Simulation summary

compound	symmetry	system	functional	remark	result
YSc2AlN4	I4/mmm	under uniaxial strain of +2% in the [100] direction	PBEsol	doubtful: the gap is so narrow that the bands may be inverted	effective mass of electrons 0.23 m0
CoNi4Si10	R-3m	under uniaxial strain of -0.75% in the [0001] direction	rev-vdW-DF2	-	DOS within ~0.4 eV of EF 0.241 states/eV per atom